r2SCAN+rVV10 run on film of cubic CaO(100) on hexagonal InGaO3(10-12) finished: interface separation energy = 1.35 J/m2, minimum atom–atom distance between film and substrate = 2.12 Å, interfacial dipole shift = -2.79 eV
r2SCAN meta-GGA run on Au on GaAs(001) finished: interfacial energy γ = 0.573 J/m2
r2SCAN meta-GGA run on ZrNb2AlC2 [Cmcm, orthorhombic] finished: ΔHf = -0.72 eV atom⁻¹
r2SCAN+rVV10 with HSE06 band edges run on cubic SrO(100) on top of cubic BaO(100) finished: valence band offset (film relative to the substrate) = -0.162 eV, conduction band offset (film relative to the substrate) = 1.39 eV
r2SCAN+rVV10 run on R-3m KLaTe2(01-12) on Pnma ScAlO3(110) finished: interface separation energy = 1.24 J/m2, minimum atom–atom distance between film and substrate = 2.39 Å, interfacial dipole shift = 0.423 eV
r2SCAN+rVV10 run on Mo(110) on an Al2O3(01−12) (corundum structure) substrate (remark: this method failed a lab check: a work of adhesion's change between two substrates) finished: work of interfacial separation per unit area = 1.82 J/m2, work of adhesion Wad (at most 2γ_metal) = 1.82 J/m2, Young contact angle θY = 117 deg
r2SCAN+rVV10 run on film of rhombohedral Zr3O(0001) on cubic MgO(100) finished: minimum atom–atom distance between film and substrate = 2.30 Å, interfacial dipole shift = 2.63 eV
HSE06 hybrid DFT run on HgGa2O4 [Fd-3m, cubic] finished: computed electronic band gap = 2.22 eV